DFT results

formula	system	method	remark	result
a-InGaZnO (In:Ga:Zn = 2:2:1)	O atom (neighbours Zn at 1.95 Å (which has 4 O), In at 2.11 Å (5 O), In at 2.16 Å (6 O), In at 2.24 Å (6 O)), pristine, quenched model 3	r²SCAN	not checked against measurements; a learned potential made the glass	initial-state O 1s core-level shift (CLS) from the mean O binding energy in the defect-free film 0.26 eV
reduced-density amorphous InGaZnO4 (ρ = 5.24 g cm⁻³)	O atom (bonded to 2 In and 1 Ga; 2.94 Å from the defect) at an O vacancy holding two H (charge 0; as two H on metals; the missing O was bonded to 2 In and 2 Zn; nearest metals In at 1.9 Å, In at 2.2 Å, Zn at 2.3 Å, Zn at 2.3 Å and Ga at 3.4 Å)	r²SCAN	not checked against measurements; a learned potential made the glass; with the core hole its sign may differ	initial-state O 1s core-level shift (CLS) from the mean O binding energy in the defect-free film -0.05 eV; initial-state chemical shift of the O 1s XPS binding energy from the same atom's defect-free value -0.05 eV
amorphous In-Zn oxide (In:Zn = 5:1)	O atom (bonded to 3 In and 1 Zn; to 2 In and 2 Zn without the defect; 2.89 Å from the defect) at an O vacancy holding two H (charge +2; as one H on metal and a hydroxyl; the missing O was bonded to 4 In and 1 Zn; nearest metals Zn at 2.0 Å, In at 2.3 Å, In at 2.6 Å, In at 2.7 Å and In at 2.8 Å)	r²SCAN	not checked against measurements; a learned potential made the glass; without the cell's charged background, about 0.2 eV higher per unit of positive charge; with the core hole its sign may differ	initial-state O 1s core-level shift (CLS) from the mean O binding energy in the defect-free film 0.01 eV; initial-state chemical shift of the O 1s XPS binding energy from the same atom's defect-free value 0.13 eV
a-InGaZnO (In:Ga:Zn = 1:3:2)	O atom (bonded to 2 In and 1 Zn; 3.00 Å from the defect) at an O vacancy (charge +2; the missing O was bonded to 1 In, 1 Ga and 2 Zn; nearest metals In at 2.4 Å, Zn at 2.5 Å, Zn at 2.8 Å, Ga at 3.0 Å and Ga at 3.3 Å)	r²SCAN	not checked against measurements; a learned potential made the glass; without the cell's charged background, about 0.2 eV higher per unit of positive charge; with the core hole its sign may differ	initial-state O 1s core-level shift (CLS) from the mean O binding energy in the defect-free film -0.72 eV; initial-state chemical shift of the O 1s XPS binding energy from the same atom's defect-free value 0.26 eV
a-In-Ga-O (cation ratio In:Ga = 1:5)	O atom (bonded to 1 In and 2 Ga; 2.77 Å from the defect) at an O vacancy (charge +2; the missing O was bonded to 3 Ga; nearest metals Ga at 1.7 Å, Ga at 2.1 Å, Ga at 2.2 Å, Ga at 2.4 Å and Ga at 3.2 Å)	r²SCAN	not checked against measurements; a learned potential made the glass; without the cell's charged background, about 0.2 eV higher per unit of positive charge; with the core hole its sign may differ	initial-state O 1s core-level shift (CLS) from the mean O binding energy in the defect-free film -0.42 eV; initial-state chemical shift of the O 1s XPS binding energy from the same atom's defect-free value 0.45 eV
amorphous In-Ga-Zn oxide (In:Ga:Zn = 1:1:2)	O atom (bonded to 2 In and 1 Ga; 3.22 Å from the defect) at an O vacancy (charge 0; the missing O was bonded to 1 In, 1 Ga and 2 Zn; nearest metals In at 1.5 Å, Zn at 2.2 Å, Zn at 2.3 Å, Ga at 2.7 Å and Zn at 3.5 Å)	r²SCAN	not checked against measurements; a learned potential made the glass; with the core hole its sign may differ	initial-state O 1s core-level shift (CLS) from the mean O binding energy in the defect-free film 0.09 eV; initial-state chemical shift of the O 1s XPS binding energy from the same atom's defect-free value -0.01 eV
a-InGaZnO (In:Ga:Zn = 3:1:2)	O atom (bonded to 1 In, 2 Ga and 1 Zn; 2.94 Å from the defect) at an O vacancy holding one H (charge -1; as H on metal; the missing O was bonded to 2 In, 1 Ga and 1 Zn; nearest metals Zn at 1.9 Å, Ga at 2.0 Å, In at 2.1 Å, In at 2.4 Å and Ga at 3.4 Å)	r²SCAN	not checked against measurements; a learned potential made the glass; it may ionize in a larger cell; metals trap two of the electrons, and in HSE06 such forms are almost never as stable as charge +1; without the cell's charged background, about 0.2 eV higher per unit of positive charge; with the core hole its sign may differ	initial-state O 1s core-level shift (CLS) from the mean O binding energy in the defect-free film 1.02 eV; initial-state chemical shift of the O 1s XPS binding energy from the same atom's defect-free value -0.03 eV
a-InGaZnO (In:Ga:Zn = 2:1:1)	O atom (bonded to 2 In, 1 Ga and 1 Zn; 2.96 Å from the defect) at an O vacancy (charge 0; the missing O was bonded to 3 In and 1 Zn; nearest metals In at 1.8 Å, In at 2.0 Å, Zn at 2.1 Å, In at 2.6 Å and Ga at 3.3 Å)	r²SCAN	not checked against measurements; a learned potential made the glass; with the core hole its sign may differ	initial-state O 1s core-level shift (CLS) from the mean O binding energy in the defect-free film -0.20 eV; initial-state chemical shift of the O 1s XPS binding energy from the same atom's defect-free value 0.17 eV
Ga2O3 with an amorphous structure	O atom (bonded to 3 Ga; 3.52 Å from the defect) (the lower in shift of 2 such) at an O vacancy (charge +2; the missing O was bonded to 3 Ga; nearest metals Ga at 1.9 Å, Ga at 2.0 Å, Ga at 2.1 Å, Ga at 2.7 Å and Ga at 2.9 Å)	r²SCAN	not checked against measurements; a learned potential made the glass; without the cell's charged background, about 0.2 eV higher per unit of positive charge; with the core hole its sign may differ	initial-state O 1s core-level shift (CLS) from the mean O binding energy in the defect-free film -0.01 eV; initial-state chemical shift of the O 1s XPS binding energy from the same atom's defect-free value -0.43 eV
a-In-Ga-O (cation ratio In:Ga = 1:1)	O atom (bonded to 1 In and 2 Ga; 2.64 Å from the defect) at an O vacancy holding one H (charge +1; as H on metal; the missing O was bonded to 3 In and 1 Ga; nearest metals Ga at 1.9 Å, In at 2.2 Å, In at 2.5 Å, In at 2.8 Å and In at 3.2 Å)	r²SCAN	not checked against measurements; a learned potential made the glass; without the cell's charged background, about 0.2 eV higher per unit of positive charge; with the core hole its sign may differ	initial-state O 1s core-level shift (CLS) from the mean O binding energy in the defect-free film 0.08 eV; initial-state chemical shift of the O 1s XPS binding energy from the same atom's defect-free value 0.08 eV
a-InGaZnO (In:Ga:Zn = 1:3:6)	O atom (bonded to 1 Ga and 3 Zn; 3.39 Å from the defect) at interstitial H (charge +1; as a hydroxyl; nearest metals Zn at 2.2 Å, Zn at 2.4 Å, Zn at 2.4 Å, Ga at 2.6 Å and Zn at 2.8 Å)	r²SCAN	not checked against measurements; a learned potential made the glass; includes a lasting rearrangement of the glass; without the cell's charged background, about 0.2 eV higher per unit of positive charge; with the core hole its sign may differ	initial-state O 1s core-level shift (CLS) from the mean O binding energy in the defect-free film 0.06 eV; initial-state chemical shift of the O 1s XPS binding energy from the same atom's defect-free value 0.07 eV
a-In-Ga-O (cation ratio In:Ga = 3:1)	O atom (bonded to 2 In and 1 Ga; 3.42 Å from the defect) at an O vacancy holding two H (charge +2; as one H on metal and a hydroxyl; the missing O was bonded to 1 In and 2 Ga; nearest metals Ga at 1.7 Å, Ga at 2.2 Å, In at 2.4 Å, In at 3.2 Å and Ga at 3.4 Å)	r²SCAN	not checked against measurements; a learned potential made the glass; includes a lasting rearrangement of the glass; without the cell's charged background, about 0.2 eV higher per unit of positive charge; with the core hole its sign may differ	initial-state O 1s core-level shift (CLS) from the mean O binding energy in the defect-free film -0.05 eV; initial-state chemical shift of the O 1s XPS binding energy from the same atom's defect-free value 0.04 eV